First-principles data

PET-OMat-S (machine-learned potential) predicts that PtGa2S4 [C2/m] (remark: doubtful: it includes the strain energy of another functional's geometry) has a formation energy of -0.4 eV/atom.
r2SCAN+D3(BJ) predicts that trigonal Nb1 Pt1 S3 Se1 [P3m1, trigonal] has a formation energy of -0.6 eV/atom.
SevenNet-0 (machine-learned potential) predicts that hexagonal In1 N2 Ti4 Zn1 [P6̄m2, hexagonal] has a formation energy of -1.1 eV/atom.
r2SCAN+D3(BJ) gives monoclinic As1 S1 Sb1 Se2 [C2/m, monoclinic] a formation energy of -0.2 eV/atom.
hybrid DFT (HSE06) gives hexagonal Na1 Se2 Tl1 [P6̄m2, hexagonal] (remark: doubtful: it includes the strain energy of another functional's geometry) a formation energy of -0.6 eV/atom.
BLYP gives orthorhombic Hf1 Y1 Zr2 [Cmmm, orthorhombic] (remark: doubtful: it includes the strain energy of another functional's geometry) a formation energy of 0.2 eV/atom.
DFT (r2SCAN) gives rhombohedral Ga5 In1 P6 [R3, rhombohedral] a formation energy of -0.5 eV/atom.
DFT-PBEsol gives monoclinic Au2 Ge3 Mg2 Si1 Sr2 [C2, monoclinic] a formation energy of -0.6 eV/atom.
DFT (LDA) gives tetragonal Mg1 Te2 Zn1 [I4̄2d, tetragonal] (remark: doubtful: it includes the strain energy of another functional's geometry) a formation energy of -0.6 eV/atom.
rSCAN predicts that cubic Ag1 Cu4 Nb1 [F4̄3m, cubic] (remark: doubtful: it includes the strain energy of another functional's geometry) has a formation energy of 0.1 eV/atom.
PBEsol+D3(BJ) gives orthorhombic Ag1 As1 Cs2 [Cmcm, orthorhombic] a formation energy of -0.4 eV/atom.
PET-MAD-S 1.6 (machine-learned potential) gives Cs4Mg2Zn2As3P [Fmm2] a formation energy of -0.7 eV/atom.
SCAN+rVV10 predicts that monoclinic As1 Ca1 Ge2 P1 [P2/m, monoclinic] (remark: doubtful: it includes the strain energy of another functional's geometry) has a formation energy of -0.4 eV/atom.
rMS-RPBEl predicts that tetragonal F6 Nb1 V1 [I4/mmm, tetragonal] (remark: doubtful: it includes the strain energy of another functional's geometry) has a formation energy of -2.7 eV/atom.
hybrid DFT (HSE06) predicts that hexagonal Cu1 Ga5 Zr3 [P6̄2m, hexagonal] (remark: doubtful: it includes the strain energy of another functional's geometry) has a formation energy of -0.5 eV/atom.
DFT (r2SCAN) predicts that monoclinic Cs3 K1 Li2 P2 [Pm, monoclinic] has a formation energy of -0.5 eV/atom.